{"compound": "baddeleyite-type HfO2", "system": "complex of a silicon substitutional on hafnium and a tin substitutional on hafnium, charge -1, spin 1/2, about C1 symmetry, nucleus: Hf with 7 O at 2.05 to 2.26 Å, 4.02 Å from the atom with the most spin", "method": "r2SCAN on HSE06 geometries", "remark": "this charge is never the stable one; the isotropic part lacks core polarization", "Hf-177 isotropic HFCC [MHz]": 10.1, "dipolar ¹⁷⁷Hf hyperfine coupling constant T (A∥ = a_iso + 2T) [MHz]": 1.18}
{"compound": "TaN", "space_group": "#187", "system": "cleavage along a (10-10) plane doped with Pt at Ta sites, WC-type structure, 2.95 Pt per nm² or 1 per 4 primitive cells of the plane, neutral cell, cut between atomic planes 1.70 Å apart, with N outermost on one side and Ta on the other", "method": "r2SCAN meta-GGA", "remark": "not checked against measurements; r2SCAN probably overstates the clean faces' magnetism", "W_sep(with Pt) − W_sep(pure) per Pt atom for rigid cleavage [eV]": -4.89, "theoretical cohesive strength for rigid-block separation [GPa]": 42.0, "relative change in maximum cleavage stress compared with the pristine crystal [%]": -33.3}
{"compound": "rhombohedral LaAlO3", "system": "cerium substitutional on aluminum", "method": "G0W0@r2SCAN + r2SCAN relaxation energies", "remark": "less sure for a partly filled d or f shell; r2SCAN misplaces the host's 4f levels; the host's gap may be too narrow; not converged with the cell's size; not checked against measurements", "charge-state transition level (0/+1) referenced to the VBM [eV]": 4.50}
{"compound": "short-circuited W(110)/Pca2_1-HfO2(001)/W(110) heterostructure", "system": "8 cation planes thick, bcc W strained to fit the film, abrupt single-domain model, polarization counted from cubic fluorite, polarized from bottom to top, with one O moved from the film's outermost layer into the electrode at the top interface, one per 79 Å², neutral cell, planes counted from the interface that the polarization points away from", "method": "r2SCAN+rVV10", "remark": "not checked against measurements", "avg. cation Bader charge, cation plane no. 1 [e]": 2.44, "avg. cation Bader charge, cation plane no. 2 [e]": 2.65, "avg. cation Bader charge, cation plane no. 3 [e]": 2.65, "avg. cation Bader charge, cation plane no. 4 [e]": 2.65, "avg. cation Bader charge, cation plane no. 5 [e]": 2.66, "avg. cation Bader charge, cation plane no. 6 [e]": 2.66}
{"compound": "oxidation of the Ge–Si bond in the SiGe cluster model GeH2F-SiH3 by HO2⁻ in water", "system": "3 further explicit waters, etchant at 1 mol/L, multistep oxidation", "method": "DLPNO-CCSD(T)/CBS//B3LYP-D4 plus ωB97M-V/SMD solvation", "remark": "this method missed its lab check", "relative Gibbs energy of intermediate 1 (adduct, 25 °C, separated reactants = 0) [kJ/mol]": 22.6, "relative Gibbs free energy of intermediate 2 vs. separated reactants, target bond still intact, at 25 °C [kJ/mol]": -6.0, "ΔG_rel(INT3) vs. separated reactants, bond broken with nothing in its place, 25 °C [kJ/mol]": -6.7, "Gibbs energy of the fourth transition state relative to the separated reactants (Ge-O forms and O-O breaks, 25 °C) [kJ/mol]": 21.5, "ΔG(separated reactants → product complex) at 25 °C [kJ/mol]": -470.5}
{"compound": "fluorine impurity at the CSL Σ9 (114)[1-10] symmetric tilt boundary in fcc copper", "system": "substituting for Cu 1.3 Å from the boundary plane, one solute atom per 1.08 nm²", "method": "r2SCAN meta-GGA", "remark": "this method missed its lab check", "solute segregation energy, referenced to a substitutional site in bulk Cu (negative values favour segregation) [eV]": -0.37}
{"compound": "gaseous Ti(OMe)4(AsH3)⁻", "system": "doublet, in loosely held pieces, anion of: (arsine)tetramethoxotitanium", "method": "ωB97X-D3(BJ)", "smallest Ti–O separation [Å]": 1.909, "distance between the titanium and arsenic atoms [Å]": 4.024}
{"compound": "amorphous In-Ga-Zn oxide (In:Ga:Zn = 1:1:2)", "system": "O atom (bonded to 2 Ga and 1 Zn; 3.44 Å from the defect) at interstitial H (charge -1; as H on metal; nearest metals Zn at 1.6 Å, Zn at 1.9 Å, Ga at 2.5 Å, Zn at 2.6 Å and Ga at 3.0 Å)", "method": "LAK on r2SCAN geometries", "remark": "such values missed their lab check; a learned potential made the glass; usually not the lowest form at this charge", "¹⁷O quadrupolar coupling constant C_Q [MHz]": 5.36}
{"compound": "HfF4(100) surface", "system": "reaction Hf* + F* + Hdmae(g) → Hf(dmae)* + HF(g) (dmae = 2-dimethylaminoethoxide) at a top Hf atom (originally bonded to 6 F), 1.52 nm² cell", "method": "rev-vdW-DF2//r2SCAN+rVV10", "remark": "not checked against measurements", "reaction energy of ligand uptake [eV]": -1.01}
{"compound": "wurtzite AlN", "space_group": "#186", "system": "complex of a beryllium substitutional on aluminum and a silicon substitutional on aluminum, charge +1, spin 1/2, about Cs symmetry, nucleus: Si with 4 N at 1.77 to 1.78 Å, part of the defect, 4.97 Å from the atom with the most spin", "method": "PBEsol on HSE06 geometries", "site spin magnetisation (Voronoi-cell integration) [electrons]": 0.001}
{"compound": "gas-phase dissociative electron attachment e⁻ + PMe2(NEtMe) → PMe(NEtMe) + CH3⁻", "method": "B2GP-PLYP-D3(BJ)//ωB97X-D3(BJ)", "remark": "not checked against measurements", "thermochemical threshold at 0 K [eV]": 2.90}
{"compound": "tungsten interstitial in amorphous LaAlO3", "system": "charge 0, mean over cells' lowest sites", "method": "HSE06 on r2SCAN geometries", "remark": "not checked against measurements; a learned potential made the glass", "solution energy relative to a free W atom [eV]": -2.44}
{"compound": "zinc-blende GaAs", "space_group": "F-43m", "system": "interstitial W, net spin 3 μB at charge +3 and 2 μB at charge +2", "method": "r2SCAN meta-GGA", "remark": "one charge would lose its carrier to a band; such values missed their lab check", "spectral width of the emission at T = 0 K (e⁻ capture, initial q = +3) [eV]": 0.12}
{"compound": "gas-phase protolysis Rh(acac)(cod) + HN(CH3)2 → Rh(N(CH3)2)(cod) + Hacac", "system": "Hacac: acetylacetone (enol), acac: acetylacetonate, cod: 1,5-cyclooctadiene", "method": "r2SCAN-D4//ωB97X-D3(BJ)", "remark": "the same calculation in ωB97M-V missed its lab check on transition metals' reaction enthalpies", "298 K reaction enthalpy [kJ/mol]": 149.4}
{"compound": "oxidation of the Si–Ge bond in the SiGe cluster model Si(GeH3)2F-GeH3 by HO2⁻ in water", "system": "3 further explicit waters, etchant at 1 mol/L, multistep oxidation", "method": "PBE0-D3(BJ)/SMD//B3LYP-D4", "remark": "this method missed its lab check; another of the molecules may react from a side branch more easily; ωB97M-V's barriers for Ge and SiGe are far above those from measured etch rates", "ΔG‡(25 °C, largest rise from reactants or any earlier minimum) [kJ/mol]": 26.7, "per-bond log10 TST rate (rate in s⁻¹) for 1 M etchant at T = 25 °C": 8.1}
{"compound": "bulk crystalline CdF2", "space_group": "Fm-3m", "system": "etch reaction CdF2(s) + H2(g) → CdHF(g) + HF(g)", "method": "HSE06-D3(BJ)//r2SCAN+rVV10", "remark": "only r2SCAN+rVV10 has a lab check's verdict", "overall reaction energy per atom removed [eV]": 2.76}
{"compound": "aqueous oxidation of the Si-Si bond of Si(BH3⁻)(SiH3)(OH)-SiH3 (a cluster model of silicon with boron) by peracetic acid", "system": "3 further explicit waters, etchant at 1 mol/L, one-step oxidation", "method": "r2SCAN-D4/SMD//B3LYP-D4", "remark": "this method missed its lab check", "Gibbs energy of the transition state relative to the separated reactants (2 Si-O bonds form, Si-Si breaks, O-O breaks and 2 H transfers, 25 °C) [kJ/mol]": 58.1}
{"compound": "ligand redistribution Ti(CH3)Cl3(g) + SiH(CH3)3(g) → TiH(CH3)Cl2(g) + SiCl(CH3)3(g)", "method": "transition-state theory with Eckart tunneling on r2SCAN-D4//ωB97X-D3(BJ)", "remark": "not checked against measurements", "log₁₀ of the second-order rate constant (cm³ molecule⁻¹ s⁻¹) in the infinite-pressure limit at 100 °C": -29.3, "log₁₀ of the second-order rate constant (cm³ molecule⁻¹ s⁻¹) in the infinite-pressure limit at 200 °C": -26.4, "log₁₀ of the second-order rate constant (cm³ molecule⁻¹ s⁻¹) in the infinite-pressure limit at 300 °C": -24.4, "log₁₀ of the second-order rate constant (cm³ molecule⁻¹ s⁻¹) in the infinite-pressure limit at 400 °C": -23.0}
{"compound": "zinc-blende GeSi", "space_group": "F-43m", "system": "Sr on Si's site, ordered model, neutral, Sr relaxed off the site, like an interstitial beside a vacancy, 1e20 defects/cm³", "method": "r2SCAN + T-matrix and Boltzmann transport", "remark": "this method missed its lab check; rough, as its electronic state depends on the k-points; the real, disordered material conducts heat much less well; rough, as an atom is too loosely held to be harmonic; sensitive to a small gap between the defect's levels", "phonon heat conductivity at a temperature of 200 K [W/mK]": 35.0, "phonon heat conductivity at a temperature of 400 K [W/mK]": 22.8, "phonon heat conductivity at a temperature of 600 K [W/mK]": 18.3}
{"compound": "beta-Ga2O3", "space_group": "C2/m", "system": "Cl on O's site next to Li on Ga's site, charge +1, spin 1, on the Ga site with 4 O at a mean 1.84 Å and the O site with 3 Ga at a mean 1.91 Å, about Cs symmetry", "method": "r2SCAN on HSE06 geometries", "total spin population on the Cl atoms [electrons]": 0.03, "total spin population on the Ga atoms [electrons]": -0.04, "total spin population on the Li atoms [electrons]": -0.01, "total spin population on the O atoms [electrons]": 2.03}
{"compound": "tetragonal P42/nmc HfO2 with Pr substituting 6.25% of the cation sites and charge-compensating vacancies on 1.56% of the O sites", "system": "stress-free, one quasi-random Hf30Pr2O63 cell", "method": "r2SCAN meta-GGA", "remark": "not checked against measurements; the tetragonal cell is distorted, and is tetragonal only on average; 4f levels left out", "calculated band gap E_g (counting any defect levels) [eV]": 4.7}
{"compound": "vacant O site near the interface of orthorhombic-phase HfO2(100) on amorphous SiO2", "system": "5.8 Å into the orthorhombic HfO2 from interface 1, total charge 0, reaction: among the atoms of the O vacancy + H2, a step that breaks Hf-H and forms Hf-H and Hf-H", "method": "RPBE", "remark": "one path at one site in one model; the start was held apart, and is no minimum; not checked against measurements", "ΔE_rxn [eV]": -0.74}
{"compound": "interface-adjacent O interstitial in the Al2SiO5/GaN(0001) heterostructure", "system": "0.0 Å into the amorphous Al2SiO5 from interface 2, the N face, (000-1), of GaN against Al2SiO5, bonded to 1 Al + 3 Ga at charge +2, bonded to 1 Ga + 2 Si at charge -2", "method": "HSE06 hybrid DFT", "remark": "one site in one model; this method missed its lab check; includes rebonding", "ΔQ = (Σ m_i ΔR_i²)^½ between charge states 0 and -2 [amu^½ Å]": 8.8}
{"compound": "non-crystalline In–Ga–Zn oxide with [In]:[Ga]:[Zn] = 2:3:1", "system": "12 O atoms (those within 4 Å of the defect) at an O vacancy (charge 0; the missing O was bonded to 1 In and 2 Ga; nearest metals Ga at 1.7 Å, Ga at 1.8 Å, In at 2.6 Å, In at 3.2 Å and Zn at 3.5 Å)", "method": "r2SCAN meta-GGA", "remark": "not checked against measurements; a learned potential made the glass", "average initial-state O 1s BE shift vs. the same atoms in the defect-free cell [eV]": -0.03}